Calculated properties

r²SCAN on r²SCAN+rVV10 geometries predicts that a surface Si atom (bonded to 3 O, and to C of the adsorbate; 1.3 Å below the adsorbate-free surface's top heavy atom) beside reacted hexafluorobutadiene (inserted into a surface Si-O bond) on dried a-SiO$_2$ slab with a free OH coverage of 1.4 nm⁻² and strained Si exposed at the surface (coverage 0.69 per nm²) (remark: one small patch, and a learned potential made the glass; the surface is metastable, as it has a lower form; other products may be lower) has an initial-state Bader charge of Si (no core hole) of 3.11 e and a Bader charge of Si with the core hole (hole charge included) of 2.97 e. r²SCAN predicts that a nearest-neighbor B$_{\mathrm{C}}$–F$_{\mathrm{i}}$ pair in 4H-SiC (4H polytype, charge 0, on the C site with 4 Si at 1.89 Å) has a net atomic charge from Bader analysis for one Si atom 2.0 Å from the center of the defect of 2.60 e, a q$_{Bader}$(Si) averaged over 2 atoms 2.2 Å from the defect center of 2.59 e, a net atomic charge from Bader analysis for one Si atom 2.3 Å from the center of the defect of 2.84 e, a q$_{Bader}$(C) averaged over 2 atoms 2.9 Å from the defect center of -2.71 e, a q$_{Bader}$(C) averaged over 2 atoms 3.0 Å from the defect center of -2.74 e and a net atomic charge from Bader analysis for one C atom 3.1 Å from the center of the defect of -2.76 e. r²SCAN on r²SCAN+rVV10 geometries gives a surface Si atom (bonded to H and 3 Si; 0.2 Å below the adsorbate-free surface's top heavy atom) beside reacted GeH4 (split into GeH3 (on Si) and H (on Si)) on pristine p(2×2)-reconstructed Si(100) with buckled dimers (coverage 0.85 per nm²) (remark: other products may be lower) an initial-state Bader charge of Si (no core hole) of 0.65 e and a Bader charge of Si with the core hole (hole charge included) of -0.64 e. r²SCAN on r²SCAN+rVV10 geometries gives a surface Si atom (bonded to 2 Ni and Si, and to 2 O of the adsorbate; 0.3 Å above the adsorbate-free surface's top heavy atom) beside reacted O3 (split into O (on Si) and 2 × O (on Ni and Si)) on bare NiSi(010), in the setting Pnma, whose b is the shortest axis (coverage 0.89 per nm²) (remark: the thin slab distorts; the surface is metastable, as it has a lower form; other products may be lower) an initial-state Bader charge of Si (no core hole) of 1.78 e and a Bader charge of Si with the core hole (hole charge included) of 1.26 e. r²SCAN on r²SCAN+rVV10 geometries gives a surface Si atom (bonded to 3 N, and to O of the adsorbate; 2.3 Å below the adsorbate-free surface's top heavy atom) beside reacted O2 (split into O (on N) and O (on Si)) on a-Si$_3$N$_4$ surface at coverages of 4.3 nm⁻² for NH$_2$ and 4.3 nm⁻² for NH (coverage 0.86 per nm²) (remark: one small patch, and a learned potential made the glass; the surface is metastable, as it has a lower form; other products may be lower) an initial-state Bader charge of Si (no core hole) of 3.09 e and a Bader charge of Si with the core hole (hole charge included) of 3.10 e. r²SCAN on r²SCAN+rVV10 geometries gives a surface Si atom (bonded to 3 Co, and to N of the adsorbate; 0.2 Å above the adsorbate-free surface's top heavy atom) beside intact adsorbed NH on uncovered (111) face of CoSi$_2$ with a terminal silicon–cobalt–silicon trilayer (coverage 0.91 per nm²) (remark: a bond of the surface opens) an initial-state Bader charge of Si (no core hole) of 0.75 e and a Bader charge of Si with the core hole (hole charge included) of 0.10 e. r²SCAN on r²SCAN+rVV10 geometries predicts that a surface Si atom (bonded to Si and 4 Ti, and to Si of the adsorbate; 0.2 Å above the adsorbate-free surface's top heavy atom) beside reacted SiMe3Cl (split into C3H9Si (on Si and Ti) and Cl (on Ti)) on bare (001) surface of C54-TiSi$_2$ (coverage 0.64 per nm²) (remark: the thin slab distorts; the surface is metastable, as it has a lower form; other products may be lower) has an initial-state Bader charge of Si (no core hole) of -0.48 e and a Bader charge of Si with the core hole (hole charge included) of -1.27 e. r²SCAN on r²SCAN+rVV10 geometries gives a Si atom (bonded to 3 Ru of the surface) of the adsorbed product of the step SiH2* → SiH* + H* (earlier: SiH4 dissociates at its bond to H, then the fragment gives H to the face) on bare Ru(0001) (coverage 0.99 per nm²) (remark: one H had left the Si atom beforehand, which the equation doesn't show; the product may have lower forms) an initial-state Bader charge of Si (no core hole) of 0.64 e, a Bader charge of Si with the core hole (hole charge included) of -0.08 e and a screening electrons gained by the adsorbate with the core hole (Bader count, which overstates charge transfer) of 1.72.